First-principles data

We ran PET-OMat-S (machine-learned potential) on BaNiO3 [P63mc] (uniaxial strain ∥ [11-20]: -3%) and found that its strain energy Es is 5.593 meV per atom and its σ (uniaxial, tension positive) is -4.505 GPa.

When Mg2Zn3CdS2Se4 [P1] (-4.5% biaxial strain in the (100) plane, other dimensions held) is calculated with PET-OMat-S (machine-learned potential), the strain energy Es is 42.12 meV per atom and the avg. in-plane stress (+ = tension) is -6.702 GPa.

When Sc2YAl2N5 [R3m] (+3% biaxial strain in (0001), no Poisson relaxation) is calculated with r2SCAN, the strain energy Es is 30.79 meV per atom and the avg. in-plane stress (+ = tension) is 14.34 GPa.

When Ti2FeIr2PdAl2 [P-4m2] (biaxially strained by -1% in the (001) plane) is calculated with HSE12s (remark: doubtful), the strain energy Es is 1.783 meV per atom and the avg. in-plane stress (+ = tension) is -1.977 GPa.